{"formula": "solid Ti(C15H21N3Si)(NMe2)2 (C15H21N3Si has SMILES Cc1c(C)c(C)[c-]([Si](C)(C)[N-]c2ncccn2)c1C)", "case": "molecular crystal, space group P21/c, 8 formula units per primitive cell", "xc": "rev-vdW-DF2", "remark": "this method missed its lab check on differences between like compounds; this functional's sublimation energies depend on the pseudopotentials", "static sublimation energy without vibrational contributions [kJ/mol]": 136.6, "molar enthalpy of sublimation at T = 298 K, taken as the electronic sublimation energy minus 2RT [kJ/mol]": 131.7, "negative of the intermolecular lattice energy [kJ/mol]": 146.8, "conformational energy change from the in-crystal to the relaxed gas-phase geometry [kJ/mol]": -10.1}
{"formula": "solid Yb(C2H12B2N)2(thf)2 (C2H12B2N has SMILES [BH3-][N+]([BH3-])(C)C)", "case": "molecular crystal, space group P21/c, 4 formula units per primitive cell", "xc": "r2SCAN-D4//rev-vdW-DF2", "remark": "the same calculation in rev-vdW-DF2 missed its lab check on differences between like compounds; the crystal's bond lengths may be wrong, to judge by measurements", "static sublimation energy without vibrational contributions [kJ/mol]": 129.6, "molar enthalpy of sublimation at T = 298 K, taken as the electronic sublimation energy minus 2RT [kJ/mol]": 124.6, "static sublimation energy (D4 dispersion term only) [kJ/mol]": 78.6}
{"formula": "bulk solid Fe3(CO)9Te2", "case": "molecular crystal, space group P-1, 2 formula units per primitive cell", "xc": "rev-vdW-DF2", "remark": "this method missed its lab check on differences between like compounds; this functional's sublimation energies depend on the pseudopotentials", "static sublimation energy without vibrational contributions [kJ/mol]": 115.8, "enthalpy of sublimation at 298 K [kJ/mol]": 111.6, "negative of the intermolecular lattice energy [kJ/mol]": 119.2, "conformational energy change from the in-crystal to the relaxed gas-phase geometry [kJ/mol]": -3.4}
{"formula": "the sublimation 1/2 In2(C7H16NO)2(tBu)4(s) → InC15H34NO(g) (C7H16NO has SMILES CC(C)(C)NCCC[O-])", "case": "molecular crystal, space group C2/c, 4 formula units per primitive cell, hypothetical packing copied from the Ga analogue, an ordered model of a disordered crystal", "xc": "r2SCAN-D4//rev-vdW-DF2", "remark": "the same calculation in rev-vdW-DF2 missed its lab check on differences between like compounds", "static sublimation energy without vibrational contributions [kJ/mol]": 122.2, "molar enthalpy of sublimation at T = 298 K, taken as the electronic sublimation energy minus 2RT [kJ/mol]": 117.2}
{"formula": "solid Pt(C8H8NO)2 (C8H8NO has SMILES CC([O-])=Cc1ccccn1)", "case": "molecular crystal, space group P21/c, 2 formula units per primitive cell, hypothetical packing copied from the Pd analogue", "xc": "r2SCAN+rVV10//rev-vdW-DF2", "remark": "the same calculation in rev-vdW-DF2 missed its lab check on differences between like compounds", "static sublimation energy without vibrational contributions [kJ/mol]": 161.0, "enthalpy of sublimation at 298 K [kJ/mol]": 157.2}
{"formula": "sublimation 1/3 Cu3(C9H15N2)3(s) → CuC9H15N2(g) (C9H15N2 has SMILES CC(C)c1cc(C(C)C)[n-]n1)", "case": "molecular crystal, space group P21/c, 4 formula units per primitive cell", "xc": "r2SCAN-D4//rev-vdW-DF2", "remark": "the same calculation in rev-vdW-DF2 missed its lab check on differences between like compounds", "static sublimation energy without vibrational contributions [kJ/mol]": 367.7, "molar enthalpy of sublimation at T = 298 K, taken as the electronic sublimation energy minus 2RT [kJ/mol]": 362.8}
{"formula": "solid Ca(C11H21N2)2 (C11H21N2 has SMILES CC(=CC(C)=NC(C)C)[N-]C(C)C)", "case": "molecular crystal, space group C2/c, 6 formula units per primitive cell", "xc": "rev-vdW-DF2", "remark": "this method missed its lab check on differences between like compounds; this functional's sublimation energies depend on the pseudopotentials", "static sublimation energy without vibrational contributions [kJ/mol]": 148.7, "molar enthalpy of sublimation at T = 298 K, taken as the electronic sublimation energy minus 2RT [kJ/mol]": 143.7, "negative of the intermolecular lattice energy [kJ/mol]": 153.2, "conformational energy change from the in-crystal to the relaxed gas-phase geometry [kJ/mol]": -4.5}
{"formula": "solid Fe(C13H21)(P5) (C13H21 has SMILES CC(C)(C)c1cc[c-](C(C)(C)C)c1)", "case": "molecular crystal, space group Pca21, 4 formula units per primitive cell, an ordered model of a disordered crystal", "xc": "rev-vdW-DF2", "remark": "this method missed its lab check on differences between like compounds; this functional's sublimation energies depend on the pseudopotentials", "static sublimation energy without vibrational contributions [kJ/mol]": 126.6, "molar enthalpy of sublimation at T = 298 K, taken as the electronic sublimation energy minus 2RT [kJ/mol]": 121.6, "negative of the intermolecular lattice energy [kJ/mol]": 128.1, "conformational energy change from the in-crystal to the relaxed gas-phase geometry [kJ/mol]": -1.5}
{"formula": "solid Fe(C10H14O2)(CO)3 (C10H14O2 has SMILES CCCC(=O)OC1=CC=CCC1)", "case": "molecular crystal, space group P21/c, 4 formula units per primitive cell", "xc": "r2SCAN-D4//rev-vdW-DF2", "remark": "the same calculation in rev-vdW-DF2 missed its lab check on differences between like compounds", "static sublimation energy without vibrational contributions [kJ/mol]": 101.3, "enthalpy of sublimation at 298 K [kJ/mol]": 96.0, "static sublimation energy (D4 dispersion term only) [kJ/mol]": 62.1}
{"formula": "sublimation Zn4(C5H9O)4(Et)4(s) → Zn4(C5H9O)4(Et)4(g) (C5H9O has SMILES [O-]CC1CCC1)", "case": "molecular crystal, space group I41/a, 2 formula units per primitive cell", "xc": "r2SCAN-D4//rev-vdW-DF2", "remark": "the same calculation in rev-vdW-DF2 missed its lab check on differences between like compounds", "static sublimation energy without vibrational contributions [kJ/mol]": 175.0, "enthalpy of sublimation at 298 K [kJ/mol]": 171.5, "static sublimation energy (D4 dispersion term only) [kJ/mol]": 124.7}
{"formula": "the sublimation In2(C7H16NO2)2(Me)4(s) → In2(C7H16NO2)2(Me)4(g) (C7H16NO2 has SMILES COCCNCC(C)(C)[O-])", "case": "molecular crystal, space group P-1, 2 formula units per primitive cell, hypothetical packing copied from the Al analogue", "xc": "rev-vdW-DF2", "remark": "this method missed its lab check on differences between like compounds; this functional's sublimation energies depend on the pseudopotentials", "static sublimation energy without vibrational contributions [kJ/mol]": 151.4, "molar enthalpy of sublimation at T = 298 K, taken as the electronic sublimation energy minus 2RT [kJ/mol]": 146.4, "negative of the intermolecular lattice energy [kJ/mol]": 158.5, "conformational energy change from the in-crystal to the relaxed gas-phase geometry [kJ/mol]": -7.1}
{"formula": "solid Sm(C5H4SiMe3)3 (C5H4SiMe3 has SMILES C[Si](C)(C)c1cc[cH-]c1)", "case": "molecular crystal, space group Pbca, 8 formula units per primitive cell", "xc": "PBE0-D4//rev-vdW-DF2", "remark": "the same calculation in rev-vdW-DF2 missed its lab check on differences between like compounds", "static sublimation energy without vibrational contributions [kJ/mol]": 130.4, "molar enthalpy of sublimation at T = 298 K, taken as the electronic sublimation energy minus 2RT [kJ/mol]": 125.4, "static sublimation energy (D4 dispersion term only) [kJ/mol]": 155.1}